Formula, Symmetry, Theory, Result
SrPtP₂, P2/m, r²SCAN, colour CIELAB (L*) 70; colour CIELAB (a*) 6; colour CIELAB (b*) 1; colour CIELAB (C*) 6
Cs₂Np₂ZrSe₆, C2/m, r2SCAN+rVV10, field gradient Vzz (Cs) -11.3 ×10²¹ V/m²; field gradient's asymmetry (Cs) 0.13; quadrupole coupling size (Cs) 0.935 MHz; highest NQR line (Cs) 0.200 MHz; field gradient Vzz (Zr) 0.57 ×10²¹ V/m²; field gradient's asymmetry (Zr) 0.87
KWF6, Immm, r2SCAN+U, magnetisation 0.062 T
Nb2VO6, P42/mnm, HSE06, calculated least direct gap 0.88 eV
LaPtAlSi₂, I4mm, r²SCAN, resistivity times mean free path along worst axis 25.5 ×10⁻¹⁶ Ω m²
Li₂PbMnF₆, R3, r2SCAN+U, energy above hull 43 meV/atom; density 5.48 g/cm³; formation energy with spin-orbit coupling -2.849 eV/atom
NaW₂O₂Br₆, Imm2, r2SCAN+U+rVV10, mean Bader charge (Na) 0.89 e; mean Bader charge (W) 2.25 e; mean Bader charge (O) -1.12 e; mean Bader charge (Br) -0.53 e
La₂CuGe₂, C2/m, r²SCAN, resistivity times mean free path along worst axis 126 ×10⁻¹⁶ Ω m²